With PET-OMAD-S (machine-learned potential), we obtain for MoIr2Al (#123) an elastic tensor component C44 of 184.8 GPa, a polycrystalline Poisson's ratio ν (Hill average) of 0.261, an isotropic aggregate VP of 5.603 km/s, a S-wave velocity of the polycrystalline material of 3.187 km/s and an elastic Debye temperature θD of 437.9 K.

Calculations on a W substitutional on Hf (W_Hf) (site 3 of 3) in Hf3Ti3C2N4 (#156) (1 out of 12) with MS0 (remark: doubtful: it includes the strain energy of another functional's geometry) yield a ΔE_sub of 2.97 eV.

With GGA-PBEsol, we obtain for In2GaPSb2(100) surface (#119) (slab thickness = 6.6 Å) (remark: doubtful) a workfunction of 4.58 eV.

With HSE06, we obtain for a Hg substitutional on Al (Hg_Al) in Ga3AlN2P2 (#38) (1 out of 4) a calculated E_LUMO − E_HOMO of 0.000 eV.

Calculations on a neutral B vacancy in UBC (Cmcm) (24-atom cell, from the pure elements) with GGA-PBEsol yield a formation energy E_f of 3.24 eV.

Calculations on CoPt3Ni3(010) surface (#44) (slab thickness = 3.6 Å) with r²SCAN yield a net magnetic moment μ of 0.88 μB/atom.

With PET-OMat-S (machine-learned potential), we obtain for CaNi4Si2(101) surface (#140) (slab thickness = 7.6 Å) a surface energy σ of 1.53 J m-2.

Calculations on a Ni substitutional on Cr (Ni_Cr) in NaCrSe2 (#164) (1 out of 9) with GGA-PBEsol yield a ΔE_sub of 1.36 eV.

Calculations on Mg4La2PdAu (#38) with r²SCAN+rVV10 yield a DOS within ~0.4 eV of EF of 0.568 states/eV per atom.

With r²SCAN+D3(BJ), we obtain for an Ag substitutional on Ru (Ag_Ru) in Sc4Ru2PdGa (#166) (1 out of 8) a DOS within ~0.4 eV of EF of 0.480 states/eV per atom.

With HSEsol, we obtain for ZrMnCu4 (F-43m) a net magnetic moment μ of 0.69 μB/atom.

With r²SCAN, we obtain for a Ni substitutional on Pd (Ni_Pd) in Pd6S (#163) (1 out of 36) a DOS within ~0.4 eV of EF of 0.612 states/eV per atom.